Computed values

MnCo (Cmcm, orthorhombic) by r²SCAN → N(E) within ~0.4 eV of EF 1.142 states/eV per atom
Mo2RhCo (I4/mmm, tetragonal) by GGA-PBEsol → N(E) within ~0.4 eV of EF 0.710 states/eV per atom, modulus of rigidity (Hill average) 138.9 GPa, Hill-averaged Young's modulus 359.1 GPa, single-crystal elastic constant C11 387.4 GPa, single-crystal elastic constant C12 271.5 GPa, single-crystal elastic constant C13 202.7 GPa
Pt2B (Pnnm, orthorhombic) by MS2 → N(E) within ~0.4 eV of EF 0.318 states/eV per atom
Ir2SnPb (P-6m2) by AM05 → N(E) within ~0.4 eV of EF 0.499 states/eV per atom
Ba8PbGeP2 (P4/mmm, tetragonal), periodic 2/2 multilayer by SG4 → N(E) within ~0.4 eV of EF 0.617 states/eV per atom
Mg2YLuAu4Zn4 (P2/m, monoclinic), periodic 1/1 multilayer by GGA-PBEsol → N(E) within ~0.4 eV of EF 0.433 states/eV per atom
RuPtCoNi2Al3 (R3m, rhombohedral), periodic 1/1 multilayer by HISS → N(E) within ~0.4 eV of EF 0.170 states/eV per atom, electron spin polarization in an energy window around EF 50.85 %, max. atomic spin moment ms 2.295 Bohr magnetons
YLuNi4Sb2 (P-6m2, hexagonal), periodic 1/1 multilayer by AM05 → N(E) within ~0.4 eV of EF 0.628 states/eV per atom
ordered Nb3Te0.5S0.5 (F4_132, cubic), periodic 2/2 multilayer by GGA-PBEsol → N(E) within ~0.4 eV of EF 0.588 states/eV per atom
Ag2CuNiIn4 (P-6m2), 1 + 1 superlattice by HSE12 (remark: doubtful: the k-mesh, or the interpolation on it, may be too coarse) → N(E) within ~0.4 eV of EF 0.287 states/eV per atom
CdSc2O (R-3m) by GGA-PBEsol → N(E) within ~0.4 eV of EF 0.591 states/eV per atom, modulus of rigidity (Hill average) 50.25 GPa, Hill-averaged Young's modulus 129.6 GPa, single-crystal elastic constant C11 195.8 GPa, single-crystal elastic constant C12 53.86 GPa, single-crystal elastic constant C13 58.80 GPa
SrPtSi2Ge (I4mm) by GGA-PBEsol → N(E) within ~0.4 eV of EF 0.289 states/eV per atom, modulus of rigidity (Hill average) 49.93 GPa, Hill-averaged Young's modulus 128.5 GPa, single-crystal elastic constant C11 158.2 GPa, single-crystal elastic constant C12 66.37 GPa, single-crystal elastic constant C13 71.20 GPa
PdCuTe2Se2 (P2, monoclinic), periodic 2/2 multilayer by HSE → N(E) within ~0.4 eV of EF 0.348 states/eV per atom
BaAu2Ga2 (P4/nmm, tetragonal) by OFR2 → N(E) within ~0.4 eV of EF 0.541 states/eV per atom
ZrSnS2TeSe (Cc, monoclinic), periodic 1/1 multilayer by rVV10 → N(E) within ~0.4 eV of EF 0.241 states/eV per atom
ordered Sc2ZnSe0.5S0.5 (Amm2, orthorhombic), periodic 1/1 multilayer by vdW-DF3-opt1 → N(E) within ~0.4 eV of EF 0.679 states/eV per atom